Q: What does r2SCAN with HSE06 band edges give for an erbium/silicon(110) Schottky contact (remark: 4f levels left out)?
A: The electron injection barrier is 0.43 eV and the hole injection barrier is 0.69 eV.
As measured, Er on Si has a Schottky barrier for electrons of 0.33 eV (lightly doped n-type, diode saturation current) and a Schottky barrier for holes of 0.68 eV (p-type Si).

Task: estimate the r2SCAN+rVV10 result for hexagonal praseodymium bromide (10$\bar{1}$1) with a cubic YPd$_3$(100) overlayer.
Answer: minimum interfacial distance 2.58 Å and dipole-induced potential shift at the interface -0.22 eV